ordered BaMg₂.₅Zn₂.₅ (Pmmm) by r2SCAN meta-GGA => absorption cross section per unit volume of a small sphere in water from 400 to 700 nm 17 μm²/μm³, absorption cross section per unit volume of a small sphere in water from 700 to 1350 nm 3.8 μm²/μm³
CuMg(SeO4)2 (P21/c) by HSE06 hybrid DFT => calculated energy band gap 4.2 eV